First-principles data

HfTi₂Sn intermetallic (Cmcm, No. 63), (010) facet
functional: r²SCAN
work function: 4.38 eV

MnFe₄ intermetallic (Fmmm, No. 69), (013) facet
functional: r²SCAN
work function: 3.83 eV

Ti5As3 (Pnma), (021) surface
functional: r²SCAN
work function: 3.96 eV

CaCe₂ThN₄ (calcium cerium thorium nitride) (I4/mmm, No. 139), (105) facet
functional: r²SCAN
work function: 1.65 eV